| compound | space group | theory | result |
|---|---|---|---|
| Ba5Ta4O15 | P-3m1 | G0W0 from r2SCAN | calculated excess of the least direct gap over the band gap by G0W0, before the exciton 0.03 eV |
| Cs3VF6 | I4/m | hybrid DFT (HSE06) | calculated band gap 3.57 eV |
| V4Al | I4/mmm | DFT (r2SCAN) | density 5.43 g/cm³; energy above competing phases 15 meV/atom; cohesive energy 4.66 eV/atom; states at Fermi level 0.59 per eV per atom |
| ScVNi2Sb2 | I-42d | DFT (r2SCAN) | volume 17.9 Å³/atom |
| Ti2NbRh3As3 | Imm2 | DFT (r2SCAN) | largest atomic moment 0.29 μB; magnetisation 0.07 T; size of the spin polarisation at Fermi level 85 %; lead of parallel spins over the best other order 7.1 meV per magnetic atom |
| Lu3CuBS6Cl | P63mc | r2SCANh | formation energy -1.69 eV/atom |
| FeRhSb | F-43m | DFT (r2SCAN) | volume 18.4 Å³/atom |
| CeBC3 | Amm2 | DFT (PBE) | net magnetic moment 0.09 μB/atom |
| LuFe4P2 | P42/mnm | DFT (r2SCAN) | volume 13.5 Å³/atom |
| YPtZn2 | Cmcm | DFT (r2SCAN) | formation energy -0.78 eV/atom |
| Co2O(PO4) | P-1 | r2SCAN+U | net magnetic moment 0.00 μB/atom |
| HoCo2Si2 | I4/mmm | DFT (PBE) | shear modulus 96 GPa; Young's modulus 237 GPa |